Within r2SCAN+rVV10 with HSE06 band edges, AlInN2 (100) [wurtzite (11-20)] deposited on PbI2 (0001) [4H polytype] (remark: this method missed its lab check) is found to have a VBO (film relative to the substrate) of -0.06 eV and a CBO (film relative to the substrate) of 0.41 eV. Within r2SCAN+rVV10 with HSE06 band edges, cubic C (111) deposited on Si (111) (remark: this method missed its lab check) is found to have a VBO (film relative to the substrate) of -1.05 eV. Experimentally, C on Si has a Schottky barrier for holes of 0.45 eV (298 K, mechanically exfoliated graphene contact, p-type Si, approximate). Bi2Te3 (0001) deposited on SrTiO3 (110) was studied in r2SCAN+rVV10 with HSE06 band edges, where its VBO (film relative to the substrate) equals 1.83 eV and its CBO (film relative to the substrate) equals -1.42 eV. Cd2GeAs4 (001) deposited on TeO2 (100) was studied in r2SCAN+rVV10 with HSE06 band edges, where its VBO (film relative to the substrate) equals 2.23 eV and its CBO (film relative to the substrate) equals -1.16 eV.